Computed values

r²SCAN+rVV10 predicts that a 4-layer GaS stack with AbbA BaaB AbbA BaaB stacking (anion positions in capital letters, lowest atomic plane first) has an interlayer distance between the facing atomic planes of layers 1 and 2 from the bottom of 3.203 Å, an interlayer distance between the facing atomic planes of layers 2 and 3 from the bottom of 3.197 Å and an interlayer distance between the facing atomic planes of layers 3 and 4 from the bottom of 3.203 Å.
rev-vdW-DF2 gives 6-layer WSe<sub>2</sub> with AbA BcB CaC AbA CaC BcB stacking (anion positions in capital letters, lowest atomic plane first) (remark: not checked against measurements; sensitive to the choice of valence shells) an interlayer distance between the facing atomic planes of layers 1 and 2 from the bottom of 3.184 Å, an interlayer distance between the facing atomic planes of layers 2 and 3 from the bottom of 3.184 Å, an interlayer distance between the facing atomic planes of layers 3 and 4 from the bottom of 3.184 Å, an interlayer distance between the facing atomic planes of layers 4 and 5 from the bottom of 3.183 Å and an interlayer distance between the facing atomic planes of layers 5 and 6 from the bottom of 3.183 Å.
r²SCAN+rVV10 predicts that a GaSe multilayer of 4 layers with stacking sequence AbbA, CaaC, AccA, CaaC (anion positions in capital letters, lowest atomic plane first) has an interlayer distance between the facing atomic planes of layers 1 and 2 from the bottom of 3.302 Å, an interlayer distance between the facing atomic planes of layers 2 and 3 from the bottom of 3.322 Å and an interlayer distance between the facing atomic planes of layers 3 and 4 from the bottom of 3.322 Å.
DFT (LDA) gives a 5-layer stack of H-MoTe2 in AbA BcB CaC BcB AbA stacking (sites lettered from the bottom, anions in capitals) (remark: not checked against measurements) an interlayer distance between the facing atomic planes of layers 1 and 2 from the bottom of 3.331 Å, an interlayer distance between the facing atomic planes of layers 2 and 3 from the bottom of 3.339 Å, an interlayer distance between the facing atomic planes of layers 3 and 4 from the bottom of 3.339 Å and an interlayer distance between the facing atomic planes of layers 4 and 5 from the bottom of 3.331 Å.